gaseous AlCl(NH2)2 (name: diamidochloroaluminium) was studied in B2GP-PLYP-D3(BJ)//ωB97X-D3(BJ) (remark: not checked against measurements; the ion is at best metastable), where its adiabatic EA equals -0.06 eV and its anion vertical electron detachment energy (VEDE) equals 1.23 eV.
initially bare amorphous InGaZnO4, after adsorbing 5.2 H per nm² (1.16 nm² cell) was studied in HSE06//r²SCAN+rVV10 (remark: a rebuilt layer, which a real surface needn't reach; one patch of a glass that a learned potential made), where its valence-band maximum (VBM) of the upper half-slab on the absolute vacuum scale equals -5.68 eV and its lowest unoccupied eigenvalue of the upper half of the slab, aligned to the vacuum level equals -3.99 eV.
A suspended (0001)-oriented film, 1.71 nm in thickness, of hexagonal ruthenium [P63/mmc] (thickness: 8 atomic layers, adsorbate: N (ordered, top side only), coverage: 7.9 atoms/nm²) was studied in PBEsol on rescaled r²SCAN geometries, where its density of states at the Fermi energy per conductor atom equals 0.917 states/(eV atom).
Within r2SCAN, cubic platinum dialuminide [Fm-3m] (CaF2 prototype, tensile axis ∥ [100], all other σij = 0) is found to have a transverse strain along [010] at 1% tensile strain of -0.4 %, a transverse strain along [010] at 2.5% tensile strain of -1.0 %, a transverse strain along [010] at 5% tensile strain of -1.9 % and a transverse strain along [010] at 7.5% tensile strain of -2.8 %.
Within a collision-limit estimate on ωB97M-V//PBE0-D3(BJ), the gas-phase reaction Hf(NHMe)(NMe2)3 → Hf(NMe2)3 + NHMe (remark: not checked against measurements) is found to have an upper-limit estimate of log10(k∞ / s⁻¹) at T = 200 °C of -27.2, an upper-limit estimate of log10(k∞ / s⁻¹) at T = 300 °C of -19.2 and an upper-limit estimate of log10(k∞ / s⁻¹) at T = 400 °C of -13.6.
Within HSE06, interstitial Ni in silicon (global-minimum configuration found for each charge state) is found to have a lowest eigenvalue of the elastic dipole tensor in charge state 0 (positive for lattice expansion) of 2.3 eV, a median of the three elastic dipole tensor eigenvalues for the defect with charge 0 (positive when the crystal tends to expand) of 2.3 eV and a P1 in the 0 charge state (elastic dipole principal values ordered P1 ≥ P2 ≥ P3, positive for dilatation of the crystal) of 4.1 eV.
B in place of one Co atom 0.2 Å below the Al/Co-terminated CoAl(110) surface was studied in RPBE on rescaled rev-vdW-DF2 geometries (remark: the same calculation in rev-vdW-DF2 missed its lab check on pure metals), where its E_sub (B from BH3(g) − 3/2 H2(g), Co to FM bulk Co) equals 0.77 eV.
Within ωB97M-V//ωB97X-D3(BJ), gaseous CH2F2 (name: difluoromethane) (remark: unsure, as CCSD(T) disagrees) is found to have a vertical ionization energy of 13.12 eV.
Within rev-vdW-DF2, the transition state for diffusion of H into the Si-terminated tetragonal WSi2(112) surface (H coverage 1.2 atoms/nm², between the most stable subsurface sites at depths of up to 2.15 Å and 2.15–4.3 Å) is found to have a ν⊥(H) (lower of two modes perpendicular to the path, fixed host) of 959 cm⁻¹ and a higher of the two H vibrational frequencies perpendicular to the path (host atoms fixed) of 1734 cm⁻¹.
Within a mean-field microkinetic model on optB88-vdW//rev-vdW-DF2 (worse than guessing on published processes), thermal (plasma-free) ALD of Ir on Ir(211), IrF6 + HCOOH chemistry (doses: 10 Pa for 2 s then 100 Pa for 10 s, with 5 s purges) (remark: this model missed its lab check; every site acts as a step edge in the model) is found to have a top of the ALD temperature window over a 50 to 400 °C sweep of 75 °C.
Within LAK on r²SCAN geometries, a Ga atom (neighbours O at 1.81, 1.82 and 1.87 Å; H at 1.65 Å; nearest metal Ga at 2.81 Å; 1.65 Å from the defect) at an O vacancy holding one H (charge +1; as H on metal; the missing O was bonded to 3 Ga; nearest metals Ga at 1.7 Å, Ga at 2.0 Å, Ga at 2.2 Å, Ga at 3.5 Å and Ga at 3.5 Å) in amorphous In-Ga-Zn oxide (In:Ga:Zn = 1:3:2) (remark: such values missed their lab check; a learned potential made the glass) is found to have a quadrupole interaction constant C_Q of the ⁷¹Ga nucleus of 20.3 MHz and an EFG tensor asymmetry of 0.41.
Within r²SCAN+rVV10, the reaction O-H* + Hf(NMe2)4 → O-Hf(NMe2)3* + HNMe2 (Hf(NMe2)4 = tetrakis(dimethylamido)hafnium) at a full inhibitor layer of aniline (bound by aniline + OH* → C6H6N* + H2O; 2.7 per nm²), less one molecule per cell, on amorphous TiO2 with 4.1 OH/nm² (1.46 nm² supercell) (remark: not checked against measurements; from a constrained structure, not a true saddle; one patch of a glass that a learned potential made) is found to have an energy of the transition state with respect to the separated reactants of -1.48 eV, an activation barrier relative to the adsorbed state of 0.80 eV and a ΔETS = ETS(with inhibitor) − ETS(without inhibitor), best site on each surface of 0.71 eV.
Within TASK on r²SCAN geometries, 4H-SiC (P63mc) with a substitutional Al concentration of 3.0×10²¹/cm³ (6.25% of C lattice sites) (charge-neutral periodic doping, hexagonal site bonded to 4 silicon atoms, cell fixed to the undoped r2SCAN lattice, dopant site symmetry 3m, no spin-orbit interaction) (remark: not checked against measurements; another form is close in energy, and other methods may prefer it) is found to have a calculated mean energy of the third-lowest majority-spin impurity band in the gap (above the valence band edge) of 2.17 eV, a calculated bottom of the third-lowest majority-spin impurity band in the gap (above the valence band edge) of 1.24 eV, a calculated top of the third-lowest majority-spin impurity band in the gap (above the valence band edge) of 2.91 eV, a filling of the third-lowest majority-spin impurity band in the gap of 77 %, a share on Al of the third-lowest majority-spin impurity band in the gap of 24 % and a share on Al's neighbors of the third-lowest majority-spin impurity band in the gap of 38 %.
[BiCl(H2O)7]²⁺ dissolved in water (dodecahedral, S = 0) was studied in B3LYP-D4/C-PCM with no outer waters, where its largest harmonic wavenumber equals 3830 cm⁻¹.
An O atom (bonded to 1 In, 1 Ga and 2 Zn; 3.59 Å from the defect) at interstitial H (charge -1; as H on metal; nearest metals Zn at 1.7 Å, Ga at 1.7 Å, Zn at 2.9 Å, Zn at 3.0 Å and In at 3.3 Å) in amorphous InGaZnO_x (In/Ga/Zn molar ratio 1/1/2) was studied in r2SCAN (remark: such values missed their lab check; a learned potential made the glass; usually not the lowest form at this charge; includes a lasting rearrangement of the glass), where its ¹⁷O quadrupolar coupling constant C_Q equals -1.55 MHz and its EFG tensor asymmetry equals 0.69.
Within CCSD(T)//ωB97X-D3(BJ), the gas-phase negative-ion formation process SbO + e⁻ → O + Sb⁻ (remark: not checked against measurements) is found to have a 0 K thermochemical threshold energy of 3.17 eV.
Within r2SCAN, a Zn atom (bonded to 4 O; 2.97 Å from the defect) at interstitial H (charge +1; as a hydroxyl; nearest metals Zn at 2.2 Å, Ga at 2.5 Å, In at 2.6 Å, In at 2.9 Å and In at 2.9 Å) in amorphous InGaZnO_x (In/Ga/Zn molar ratio 3/1/2) (remark: such values missed their lab check; a learned potential made the glass) is found to have a ⁶⁷Zn quadrupole coupling constant (C_Q) of 10.2 MHz and an EFG tensor asymmetry of 0.28.
Within transition-state theory on PBEsol with r²SCAN+rVV10's prefactor, a single Mo adatom on a pseudomorphic Nb bilayer on Mo(110) (remark: not checked against measurements; the added element's arrangement is assumed) is found to have a hopping rate per path in the easiest direction at 25 °C of 1.8e+07 s⁻¹, a hopping rate per path in the easiest direction at 100 °C of 1.8e+08 s⁻¹, a hopping rate per path in the easiest direction at 250 °C of 2.5e+09 s⁻¹ and a hopping rate per path in the easiest direction at 400 °C of 1.1e+10 s⁻¹.
A surface Ru atom (bonded to 6 Al and 4 Ru, and to 2 Cl of the adsorbate; 0.2 Å above the adsorbate-free surface's top heavy atom) beside reacted SnCl4 (split into Cl2Sn (on Ru) and 2 × Cl (on Al and Ru)) on clean (110) surface of RuAl (1.00 nm⁻² coverage) was studied in PBEsol ΔSCF on r²SCAN+rVV10 geometries (remark: its lab check passed, but had no case like this; other products may be lower), where its Ru 3d5/2 CLS relative to the substrate component equals 0.20 eV.
one N atom replacing one O atom in a-Ga2O3 (charge +1, as N bonded to an O, with O bonded to Ga at 1.88 Å, and N bonded to Ga at 1.88 Å, Ga at 1.96 Å, Ga at 1.97 Å) was studied in r2SCAN (remark: a learned potential made the glass), where its d_O-N equals 1.494 Å, its highest harmonic frequency from a partial Hessian of the defect atoms only equals 855 cm⁻¹, its Bader charge q_Bader of that O equals -0.88 e and its Bader charge q_Bader of that N equals -0.92 e.
A Zn atom (bonded to 4 O; 3.17 Å from the defect) at interstitial H (charge -1; as a hydroxyl; nearest metals Ga at 2.3 Å, Zn at 2.3 Å, Zn at 2.4 Å, Zn at 2.6 Å and Zn at 2.7 Å) in amorphous Ga-Zn oxide (Ga:Zn = 1:2) was studied in r2SCAN (remark: not checked against measurements; a learned potential made the glass; metals trap two of the electrons, and in HSE06 such forms are almost never as stable as charge +1; includes a lasting rearrangement of the glass; without the cell's charged background, about 0.2 eV higher per unit of positive charge; with the core hole its sign may differ), where its initial-state Zn 1s core-level binding energy shift relative to the Zn average in the defect-free film equals -0.01 eV and its initial-state Zn 1s core-level binding energy shift relative to the same atom in the defect-free structure equals 0.07 eV.
Within LAK on r²SCAN geometries, an In atom (bonded to 5 O; to 6 O without the defect; 3.49 Å from the defect) at interstitial H (charge -1; as a hydroxyl; nearest metals In at 2.4 Å, In at 2.5 Å, In at 2.6 Å, In at 2.8 Å and In at 3.1 Å) in amorphous-phase In2O3 (remark: such values missed their lab check, which had only other elements; a learned potential made the glass; the structure isn't a minimum in HSE06; metals trap two of the electrons, and in HSE06 such forms are almost never as stable as charge +1; includes a lasting rearrangement of the glass) is found to have a ¹¹⁵In NQCC (C_Q) of -150 MHz.
A Si atom (bonded to 3 H and N) of gaseous (diethylamino)silane (SiH3(NEt2)) (molecule in isolation) was studied in PBEsol ΔSCF on r²SCAN+rVV10 geometries, where its Si 2p3/2 core-electron binding energy (CEBE) relative to vacuum after calibration to a single measured line equals 106.52 eV and its Si 2p3/2 BE shift from Si with 4 bonded H neighbors in SiH4 vapor equals -0.58 eV.
Sc(N(CH3)2)3 adsorbed on Sc/Si-terminated ScSi(010) (axes c < a < b) was studied in optB88-vdW//rev-vdW-DF2 (remark: the same calculation in rev-vdW-DF2 missed its lab check on binding energies; the program warned about an electronic state), where its ΔG_ads (harmonic approximation, 200 °C, 10 Pa) equals -2.50 eV, its ΔG_ads (harmonic approximation, 300 °C, 10 Pa) equals -2.18 eV and its ΔG_ads (harmonic approximation, 400 °C, 10 Pa) equals -1.87 eV.
Within vdW-DF2, SiH(NMe2)3 adsorbed on bare Co(0001) (molecular adsorption, coverage 1.19 nm⁻²) (remark: at best metastable, as a reacted form is lower in r2SCAN+rVV10) is found to have a shortest bond from adsorbate H to surface Co of 1.87 Å.
Within r²SCAN on r²SCAN+rVV10 geometries, Ca substituting for Al at the 180° domain wall on (10-10) in wurtzite AlN (IDB* zigzag inversion boundary, net charge -1 on the defect, defect density on the wall 1 per 185 Å², wall moving as a whole flat front) (remark: not checked against measurements; uncorrected for its images' field, which can attract the wall) is found to have an Eb (wall step through the defect, easier direction) of 5.870 eV, an activation energy of the single wall step that crosses the defect, taken in the harder direction of 6.186 eV, an overall DW propagation barrier across the defect site (easier direction) of 6.153 eV and a highest overall energy barrier for domain-wall motion past the defect in the harder direction of 6.186 eV.
Within r2SCAN, a Ti vacancy in titanium nitride (remark: not checked against measurements) is found to have a triply degenerate eigenvalue of the elastic dipole tensor (> 0 for dilatation of the crystal) of -5.8 eV.
An O atom (bonded to 4 In; 3.65 Å from the defect) at interstitial H (charge +1; as a hydroxyl; nearest metals In at 2.4 Å, In at 2.5 Å, In at 2.6 Å, In at 2.8 Å and In at 3.3 Å) in amorphous In-Zn-O with In:Zn = 5:1 was studied in LAK on r²SCAN geometries (remark: such values missed their lab check; a learned potential made the glass), where its ¹⁷O quadrupolar coupling constant C_Q equals -2.83 MHz.
An O atom (neighbours Zn at 1.96 Å (which has 4 O), In at 2.07 Å (5 O), In at 2.08 Å (5 O)) in amorphous InGaZnO_x (In/Ga/Zn molar ratio 1/1/4) (pristine structure from quench run 4, 1 eV line broadening, absolute energy scale set by the measured peak of ZnO) was studied in r²SCAN with half a core hole (remark: not checked against measurements; a learned potential made the glass), where its cross section at the 1st of 4 maxima in the O K-edge NEXAFS spectrum equals 1.11 Mb, its O K-edge XANES peak height (absolute cross section, 2nd of 4 peaks) equals 0.68 Mb, its O K-edge absorption cross section at the 3rd of 4 peaks equals 0.48 Mb and its σ_abs at the 4th of 4 O K-edge maxima equals 0.38 Mb.
Within HSE06-D3(BJ)//r²SCAN+rVV10, the reaction BH3(g) → BH2* + H* (dissociative adsorption) at two neighbouring atoms of a step's edge (bare Si and bare Si) on otherwise H-covered 4H-SiC(000-1) with bilayer steps (2.62 nm² cell) (remark: not checked against measurements; a structure isn't fully relaxed; its electronic state is in doubt) is found to have an energy of the product relative to the separated reactants of -2.80 eV.
Within rev-vdW-DF2//r²SCAN+rVV10, the reaction GeH4(g) → GeH3* + H* (dissociative adsorption; GeH3 goes to the Si atom and H to the As atom) at the two atoms of one dimer (bare Si and bare As) on 2×1 reconstruction of the clean Si(001) surface (2.36 nm² surface cell) (remark: not checked against measurements; other bonds change too; the product isn't quite the equation's) is found to have an energy of the product relative to the separated reactants of 0.08 eV.
the gas-phase reaction Ge(CF3)4 → Ge(CF3)3 + CF3 was studied in a collision-limit estimate on ωB97M(2)//PBE0-D3(BJ) (remark: not checked against measurements), where its upper-limit estimate of log10(k∞ / s⁻¹) at T = 200 °C equals -13.8, its upper-limit estimate of log10(k∞ / s⁻¹) at T = 300 °C equals -7.8 and its upper-limit estimate of log10(k∞ / s⁻¹) at T = 400 °C equals -3.6.